DFT results

| compound | symmetry | case | method | remark | result |
|---|---|---|---|---|---|
| Dy-doped polar orthorhombic Hf₀.₅Zr₀.₅O₂ (Pca2₁) with Dy on 18.8% of cation sites and charge-compensating vacancies on 4.69% of O sites | - | 0 GPa, Hf₁₃Zr₁₃Dy₆O₆₁ quasirandom supercell, single configuration | r2SCAN+rVV10 | the polar phase is strongly distorted; a more distorted form of the stress-free polar phase is lower | mean Born effective charge of Dy 3.97 e; mean Born effective charge of Hf 5.15 e; mean Born effective charge of Zr 5.23 e; mean Born effective charge of O -2.60 e |
| bare monoclinic HfO2(-111) | - | O atom (bonded to H and C, and to Hf of the surface) of intact adsorbed acetic acid, coverage 0.76 per nm² | PBEsol ΔSCF on r2SCAN+rVV10 geometries | its lab check passed, but had no case like this; at best metastable, as a reacted form is lower | core-level O 1s binding energy (from the vacuum level of the adsorbate-free surface, calibrated to one measured line) 538.11 eV; core-level O 1s binding-energy shift (relative to the substrate's own line) 2.46 eV |
| gaseous GaMe3(AsH3) | - | name: (arsine)trimethylgallium | r2SCAN-D4//ωB97X-D3(BJ) | not checked against measurements; the ion is at best metastable; a dipole-bound anion wouldn't show in this basis | adiabatic electron affinity 0.20 eV |
| Al_Ti in the TiN(001)–m-ZrO₂(010)–TiN(001) capacitor stack | - | at interface 1, in the electrode monolayer next to the oxide, with 5 N–defect and 1 O–defect bonds, 9.2×10¹³ cm⁻² | LAK | one site in one model; the oxide holds a little charge at the Fermi level; only its sign was checked against measurements | shift of the electron barrier (positive if the effective work function rises) 0.01 eV |
| atomic bromine adsorbed as a layer on Si-terminated Mo₃Si(110) | - | lateral cell area: 1.35 nm² | r2SCAN+rVV10//rev-vdW-DF2 | not checked against measurements | mean formation energy per adsorbate (0.7 per nm², against Br2(g)) -1.80 eV; mean formation energy per adsorbate (3.0 per nm², against Br2(g)) -1.84 eV; mean formation energy per adsorbate (4.4 per nm², against Br2(g)) -1.85 eV; mean formation energy per adsorbate (5.9 per nm², against Br2(g)) -1.88 eV; mean formation energy per adsorbate (7.4 per nm², against Br2(g)) -1.77 eV; mean formation energy per adsorbate (8.9 per nm², against Br2(g)) -1.60 eV |
| single nickel adatom on suspended monolayer TaS₂ (1H polytype) without defects | - | - | RPBE on rev-vdW-DF2 geometries | the same calculation in r2SCAN+rVV10 missed its lab check | binding energy (at its deepest site, against the free atom, positive if bound) 3.45 eV; energy relative to the free atom (at the transition state for passing through) -0.62 eV |
| bare tungsten(110) | - | MoCl5 adsorbed on a full inhibitor layer of benzotriazole (bound by benzotriazole → C6H5N3*; 2.0 per nm²), less one molecule per cell,, slab cell with a surface area of 1.48 nm² | r2SCAN+rVV10 | not checked against measurements | molecular adsorption energy (negative if bound) -6.76 eV |
| non-crystalline InGaZnO₄ formed by cooling at 270 kelvin per picosecond | - | Zn atom (neighbours O at 1.88, 1.90 and 1.95 Å; nearest metal Zn at 3.07 Å; 2.02 Å from the defect) at an O vacancy (charge +1; the missing O was bonded to 1 Ga and 2 Zn; nearest metals Ga at 1.6 Å, Zn at 2.0 Å, Zn at 2.4 Å, Ga at 2.7 Å and Ga at 2.7 Å) | LAK on r2SCAN geometries | not checked against measurements; a learned potential made the glass; the isotropic part lacks core polarization; this form is never the stable one in HSE06 | isotropic ⁶⁷Zn hyperfine coupling 0.2 MHz; principal ⁶⁷Zn hyperfine value (smallest in size) -3.0 MHz; principal ⁶⁷Zn hyperfine value (middle in size) -4.9 MHz; principal ⁶⁷Zn hyperfine value (largest in size) 8.5 MHz |
| Gd-doped polar orthorhombic ZrO₂ (Pca2₁) with Gd on 6.25% of cation sites and charge-compensating vacancies on 1.56% of O sites | - | (001) film, +2% biaxial strain, one Zr₃₀Gd₂O₆₃ SQS | LDA | not checked against measurements | lattice constant a 5.320 Å; lattice constant b 5.143 Å; lattice constant c 5.004 Å |
| the gas-phase ion-pair formation e⁻ + ZrCl3(Me-amd) → ZrCl3⁺ + Me-amd⁻ + e⁻ | - | Me-amd: N,N'-dimethylacetamidinato | B2GP-PLYP-D3(BJ)//ωB97X-D3(BJ) | not checked against measurements | thermochemical threshold energy at 0 K 11.06 eV |
| gaseous GeCl3(OSiMe3) | - | name: trichloro(trimethylsiloxy)germane | ωB97X-D3(BJ) | - | shortest Ge-Cl distance (center to ligand) 2.109 Å; longest Ge-Cl distance (center to ligand) 2.123 Å; Ge-O distance 1.720 Å; smallest Cl-Ge-Cl angle 108 degrees; largest Cl-Ge-Cl angle 109 degrees; smallest Cl-Ge-O angle 109 degrees |
| an isolated pair of neutral Si and Os atoms | - | lowest electronic state found, relative to the separate atoms | scalar-relativistic PBE0 | not checked against measurements | interaction energy (0.6 Å apart) 829.1 eV; interaction energy (0.7 Å apart) 489.1 eV; interaction energy (0.8 Å apart) 300.4 eV |
| homogeneous gas reaction SnCl₄ + SiCl₂ → Sn(SiCl₃)Cl₃ (bond insertion) | - | - | transition-state theory with Eckart tunneling on PW6B95-D3(BJ)//ωB97X-D3(BJ) | the same calculation in ωB97M-V missed its lab check on rates; overstated, as the saddle lies below the reactants; may be far slower at low pressure | log10 of the rate constant in cm³ molecule⁻¹ s⁻¹ (100 °C, high-pressure limit) -13.5; log10 of the rate constant in cm³ molecule⁻¹ s⁻¹ (200 °C, high-pressure limit) -13.7; log10 of the rate constant in cm³ molecule⁻¹ s⁻¹ (300 °C, high-pressure limit) -13.9; log10 of the rate constant in cm³ molecule⁻¹ s⁻¹ (400 °C, high-pressure limit) -14.0 |
| amorphous hydrogenated silicon nitride (SiN:H) with 20 atomic percent hydrogen (simulation cell Si₄₄N₆₂H₂₆) | - | reaction Si-H + H2S → Si-SH + H2 of one molecule with one Si-H bond, at one 1.48 Å bond picked as typical, with the attacked Si bonded to 1 H and 3 N, and the leaving H to 1 Si, with the molecule beside it, before it reacts | r2SCAN+rVV10 | the glass is a bond-switching model | Bader charge of the attacked Si 2.95 e; Bader charge of the leaving H -0.68 e; Bader charge of the molecule's S 0.08 e; Bader charge of the transferred H -0.01 e |
| Si(100)-(2×1):Cl with Cl–Si–Si–Cl dimers | - | surface Si atom (bonded to 3 Si, and to N of the adsorbate; 2.0 Å below the adsorbate-free surface's top heavy atom) beside intact adsorbed imidazole, adsorption density 0.85 nm⁻² | r2SCAN ΔSCF on r2SCAN+rVV10 geometries | a bond of the surface opens | core-level Si 2p3/2 binding energy (from the vacuum level of the adsorbate-free surface, calibrated to one measured line) 105.94 eV; core-level Si 2p3/2 binding-energy shift (relative to the substrate's own line) 1.02 eV; initial-state part of the Si 2p3/2 shift (relative to the substrate's own line) 0.79 eV; final-state (screening) part of the Si 2p3/2 shift (relative to the substrate's own line) 0.23 eV |
| RuAl | Pm-3m | Mg on Al's site | PBEsol + defect scattering theory | not checked against measurements | residual resistivity in the dilute limit 0.359 μΩ cm per at.% |
| gas-phase reaction Ti(OMe)3(OtBu) → Ti(OMe)2(OtBu) + OMe | - | - | r2SCAN-D4//PBE0-D3(BJ) | not checked against measurements | bond dissociation enthalpy at 298 K 394.3 kJ/mol |
| amidinate ligand loss Al(Me-amd)(C₂H₅)* → Al(C₂H₅)* + Me-amd* on mixed Al/Ni-terminated NiAl(110) | - | Me-amd: N,N'-dimethylacetamidinate | RPBE//rev-vdW-DF2 | DFT didn't follow the whole path | activation barrier from the adsorbed reactant 0.71 eV |
| gas-phase dissociation AlMe2(OSiMe3) → AlMe2 + OSiMe3 | - | - | ωB97M-V//ωB97X-D3(BJ) | not checked against measurements | bond dissociation energy at 0 K 5.93 eV |
| slab model of the orthorhombic Pca21 ZrO₂ (011) surface (free-standing, 8 cation layers) | - | polar c axis, coverage of 4 H₂O per 38 Å² on each face | r2SCAN+rVV10 | not checked against measurements; includes the effect of the field from its faces' net charge | excess energy per surface area (mean of both faces, relative to the crystal and free H2O at 0 K) -0.324 J/m²; energy relative to the bulk monoclinic (P21/c) phase and free H2O at 0 K -60.9 meV per cation |
| Sn in place of Ga with additional F near the interface of amorphous SiO₂ atop amorphous InGaZnO₄ in model 2 | - | 2.5 Å into the a-InGaZnO₄ from interface 1 | r²SCAN | one site in one model; includes a wider rearrangement of the stack; not checked against measurements | binding energy (positive if bound) relative to interstitial F 7.0 Å into the amorphous InGaZnO4 (Fermi level at the VBM of amorphous InGaZnO4) -0.37 eV; binding energy (positive if bound) relative to interstitial F 7.0 Å into the amorphous InGaZnO4 (Fermi level at mid-gap of amorphous InGaZnO4) 0.17 eV; binding energy (positive if bound) relative to interstitial F 7.0 Å into the amorphous InGaZnO4 (Fermi level at the CBM of amorphous InGaZnO4) 0.17 eV |
| interstitial H in amorphous In-Ga-Zn oxide (In:Ga:Zn = 1:2:1) | - | - | HISS | a learned potential made the glass; not checked against measurements | standard deviation over samples of the transition level (+1/-1, between each charge's most stable site, counting only the hydride at -1) 0.17 eV; standard deviation over samples of the transition level (+1/-1, between each charge's most stable site) 0.22 eV |
| the gas-phase reaction TeH(NMe2) → Te + HNMe2 | - | - | PBE0-D3(BJ) | - | magnitude of the transition state's imaginary frequency 1435 cm-1; Te-H distance in the transition state (breaking bond) 1.741 Å; Te-N distance in the transition state (breaking bond) 2.161 Å; N-H distance in the transition state (forming bond) 1.538 Å |
| polar dissociation of an isolated MgCl(NCO) molecule to Mg(NCO)⁺ and Cl⁻ by electron impact | - | - | ωB97M-V//ωB97X-D3(BJ) | not checked against measurements | thermochemical threshold energy at 0 K 8.93 eV |
| the reaction AlH2Br* → AlHBr* + H* on Mo(110) | - | - | RPBE//rev-vdW-DF2 | the top lies below the separated reactants or products | activation barrier from the adsorbed reactant 0.03 eV; energy of the transition state relative to the gas-phase reactant -2.56 eV |
| aqueous [Ru(C3H4N2)(H2O)5]³⁺ | - | octahedral, doublet, ligand bound by 1 ring N, protonated at ring N; ligand, in any protonation state: imidazole | B3LYP-D4/C-PCM with no outer waters | - | bond length from Ru to the ligand's ring N 2.000 Å; shortest bond length from Ru to water 2.037 Å; longest bond length from Ru to water 2.095 Å |
| wurtzite AlN with 4.17% of the anions replaced by P | - | fully relaxed Al₄₈P₂N₄₆ supercell | HSE | - | longitudinal sound speed along c at open circuit 11.06 km/s |
| dehydrated amorphous SiO₂ surface exposing strained silicon atoms and bearing 1.4 free OH groups per square nanometer | - | Cl atom (bonded to Si of the surface) of reacted Si2Cl6 (split into Cl5Si2 (on O) and Cl (on Si)), adsorption density 0.69 nm⁻² | PBEsol ΔSCF on r2SCAN+rVV10 geometries | not checked against measurements; one small patch, and a learned potential made the glass; the surface is metastable, as it has a lower form; other products may be lower | core-level Cl 2p3/2 binding-energy shift (relative to Cl bonded to Si in gaseous Si2Cl6) -0.55 eV |
| wurtzite ZnO | P63mc | N on O's site, charge -1, no free-carrier scattering, averaged over directions | r2SCAN + T-matrix and Boltzmann transport | this method missed its lab check on dopants that give free carriers; the defect's scattering is probably a little low | lattice thermal conductivity at 300 K (1e17 defects/cm³) 48.1 W/(m K); lattice thermal conductivity at 300 K (1e18 defects/cm³) 48.1 W/(m K); lattice thermal conductivity at 300 K (1e19 defects/cm³) 47.8 W/(m K); lattice thermal conductivity at 300 K (1e20 defects/cm³) 45.3 W/(m K); lattice thermal conductivity at 300 K (1e21 defects/cm³) 33.0 W/(m K) |
| gaseous tetraisopropoxohafnium (Hf(OiPr)4) | - | Hf atom (bonded to 4 O), molecule in isolation | r2SCAN ΔSCF on r2SCAN+rVV10 geometries | its lab check passed, but lacked some of these elements; less sure for a transition metal in a compound | core-level Hf 4f7/2 binding-energy shift (relative to Hf bonded to 4 Cl in gaseous HfCl4) -3.06 eV; initial-state part of the Hf 4f7/2 shift (relative to Hf bonded to 4 Cl in gaseous HfCl4) -3.10 eV; final-state (screening) part of the Hf 4f7/2 shift (relative to Hf bonded to 4 Cl in gaseous HfCl4) 0.04 eV |
| Mn5Si3-type Zr₅Si₃ | - | - | rev-vdW-DF2 | - | shortest Si-Si distance 3.292 Å; shortest Si-Zr distance 2.728 Å; shortest Zr-Zr distance 2.777 Å |
| the reaction OSiO* → SiO* + O* on Al-terminated γ-TiAl(110) | - | - | optB88-vdW//rev-vdW-DF2 | not checked against measurements | reaction energy (each species adsorbed separately) -0.40 eV |